Computed values

crystal & symmetry & functional & result \\
\hline
ClErS & Pmmn & r2SCAN+rVV10 & Er 5d orbital occupancy per atom 1.7; S 3p orbital occupancy per atom 4.7; normalized first moment of the occupied S 3p projected density of states about the VBM -1.49 eV; Cl 3p orbital occupancy per atom 5.4; normalized first moment of the occupied Cl 3p projected density of states about the VBM -2.56 eV \\
AsCoV & F-43m & r²SCAN & V 3d orbital occupancy per atom 3.9; occupied V 3d band center relative to the Fermi level -2.50 eV; Co 3d orbital occupancy per atom 7.9; occupied Co 3d band center relative to the Fermi level -2.88 eV; As 4s orbital occupancy per atom 1.6; occupied As 4s band center relative to the Fermi level -12.80 eV \\
Cl6GeKY & P-31c & r2SCAN+rVV10 & K 3p orbital occupancy per atom 6.0; normalized first moment of the occupied K 3p projected density of states about the VBM -11.98 eV; Y 4d orbital occupancy per atom 1.6; Ge 4s orbital occupancy per atom 2.0; normalized first moment of the occupied Ge 4s projected density of states about the VBM -5.23 eV; Ge 4p orbital occupancy per atom 1.4 \\
Ga2Pt8Sn & C2/m & r²SCAN & Pt 5d orbital occupancy per atom 9.0; occupied Pt 5d band center relative to the Fermi level -3.27 eV; Ga 4s orbital occupancy per atom 1.1; occupied Ga 4s band center relative to the Fermi level -7.85 eV; Ga 4p orbital occupancy per atom 2.2; occupied Ga 4p band center relative to the Fermi level -4.73 eV \\
NiPt9In2 & P4/mmm & r²SCAN & In 5p orbital occupancy per atom 2.1; occupied In 5p band center relative to the Fermi level -4.80 eV \\
Cu3Sr4Zn & Pmm2 & r²SCAN & Cu 3d orbital occupancy per atom 9.9; occupied Cu 3d band center relative to the Fermi level -2.93 eV; Zn 3d orbital occupancy per atom 10; occupied Zn 3d band center relative to the Fermi level -7.41 eV \\
B3ScW & Cmcm & r²SCAN & Sc 3d orbital occupancy per atom 2.0; occupied Sc 3d band center relative to the Fermi level -3.08 eV; W 5d orbital occupancy per atom 4.8; occupied W 5d band center relative to the Fermi level -3.76 eV; B 2p orbital occupancy per atom 2.5; occupied B 2p band center relative to the Fermi level -4.56 eV \\
CsGeRbSSe2 & C2/m & r2SCAN+rVV10 & Ge 4p orbital occupancy per atom 2.2; Se 4p orbital occupancy per atom 4.9; normalized first moment of the occupied Se 4p projected density of states about the VBM -0.98 eV; S 3p orbital occupancy per atom 4.7; normalized first moment of the occupied S 3p projected density of states about the VBM -2.39 eV \\
SrPbSe2 & P4/mmm & r2SCAN+rVV10 & Pb 6s orbital occupancy per atom 1.9; normalized first moment of the occupied Pb 6s projected density of states about the VBM -7.39 eV; Pb 6p orbital occupancy per atom 1.7; Se 4p orbital occupancy per atom 5.0; normalized first moment of the occupied Se 4p projected density of states about the VBM -2.05 eV \\
PaUS4 & I41/amd & r²SCAN & S 3p orbital occupancy per atom 4.4; occupied S 3p band center relative to the Fermi level -3.72 eV \\
Li4MnFeO6 & C2 & r2SCAN+U & Mn 3d orbital occupancy per atom 4.8; normalized first moment of the occupied Mn 3d projected density of states about the VBM -4.24 eV; Fe 3d orbital occupancy per atom 5.6; normalized first moment of the occupied Fe 3d projected density of states about the VBM -5.97 eV; O 2p orbital occupancy per atom 5.1; normalized first moment of the occupied O 2p projected density of states about the VBM -3.03 eV \\
HK2NO7S2 & P2_1/c & r²SCAN & K 3p orbital occupancy per atom 6.0; normalized first moment of the occupied K 3p projected density of states about the VBM -10.78 eV; N 2p orbital occupancy per atom 3.6; normalized first moment of the occupied N 2p projected density of states about the VBM -4.10 eV; H 1s orbital occupancy per atom 0.4; normalized first moment of the occupied H 1s projected density of states about the VBM -6.82 eV \\
FeNi4Zn5 & P4/mmm & r²SCAN & Fe 3d orbital occupancy per atom 6.9; occupied Fe 3d band center relative to the Fermi level -2.75 eV; Ni 3d orbital occupancy per atom 9.1; occupied Ni 3d band center relative to the Fermi level -1.73 eV; Zn 3d orbital occupancy per atom 10; occupied Zn 3d band center relative to the Fermi level -7.45 eV \\
Mo4Ti2V3 & P-3m1 & r²SCAN & Ti 3d orbital occupancy per atom 2.9; occupied Ti 3d band center relative to the Fermi level -1.58 eV; V 3d orbital occupancy per atom 3.9; occupied V 3d band center relative to the Fermi level -1.44 eV; Mo 4d orbital occupancy per atom 5.4; occupied Mo 4d band center relative to the Fermi level -2.02 eV \\
Pt5Y2Zn5 & Pmmm & r²SCAN & Y 4d orbital occupancy per atom 2.1; occupied Y 4d band center relative to the Fermi level -2.89 eV; Pt 5d orbital occupancy per atom 9.2; occupied Pt 5d band center relative to the Fermi level -3.39 eV; Zn 3d orbital occupancy per atom 10; occupied Zn 3d band center relative to the Fermi level -7.55 eV \\
LaBe3P3 & Pnma & r²SCAN & La 5d orbital occupancy per atom 1.9; La 4f orbital occupancy per atom 0.2; occupied La 4f band center relative to the Fermi level -2.02 eV; P 3p orbital occupancy per atom 3.7; occupied P 3p band center relative to the Fermi level -3.00 eV \\
Rh2SiAs & Pmn21 & r²SCAN & As 4p orbital occupancy per atom 3.3; occupied As 4p band center relative to the Fermi level -4.83 eV \\
Ag3Au9Sr & C2/m & r²SCAN & Ag 4d orbital occupancy per atom 9.8; occupied Ag 4d band center relative to the Fermi level -4.78 eV; Au 5d orbital occupancy per atom 9.8; occupied Au 5d band center relative to the Fermi level -4.13 eV \\
La3IrIn & P21/m & r²SCAN & In 5s orbital occupancy per atom 1.2; occupied In 5s band center relative to the Fermi level -5.42 eV; In 5p orbital occupancy per atom 2.3; occupied In 5p band center relative to the Fermi level -1.32 eV \\
Cu2Se3Si & Imm2 & r²SCAN & Cu 3d orbital occupancy per atom 9.8; occupied Cu 3d band center relative to the Fermi level -2.27 eV; Si 3p orbital occupancy per atom 2.3; Se 4p orbital occupancy per atom 4.6; occupied Se 4p band center relative to the Fermi level -4.37 eV \\
Y3RhAu2In3 & P-62m & r²SCAN & Y 4d orbital occupancy per atom 2.1; occupied Y 4d band center relative to the Fermi level -2.38 eV; Rh 4d orbital occupancy per atom 8.5; occupied Rh 4d band center relative to the Fermi level -2.12 eV; Au 5d orbital occupancy per atom 9.5; occupied Au 5d band center relative to the Fermi level -5.15 eV \\
AuTaS2 & P63/mmc & r²SCAN & Au 5d orbital occupancy per atom 9.6; occupied Au 5d band center relative to the Fermi level -4.22 eV; Ta 5d orbital occupancy per atom 4.1; occupied Ta 5d band center relative to the Fermi level -3.55 eV; S 3p orbital occupancy per atom 4.5; occupied S 3p band center relative to the Fermi level -4.89 eV \\
MnN3Sr3 & P6_3/m & r²SCAN & Mn 3d orbital occupancy per atom 5.4; occupied Mn 3d band center relative to the Fermi level -3.06 eV; N 2p orbital occupancy per atom 4.5; occupied N 2p band center relative to the Fermi level -3.28 eV \\
C8H12N8O5 & P-1 & r2SCAN+rVV10 & C 2p orbital occupancy per atom 2.0; normalized first moment of the occupied C 2p projected density of states about the VBM -5.84 eV; H 1s orbital occupancy per atom 0.5; normalized first moment of the occupied H 1s projected density of states about the VBM -7.21 eV; O 2p orbital occupancy per atom 4.8; normalized first moment of the occupied O 2p projected density of states about the VBM -3.03 eV \\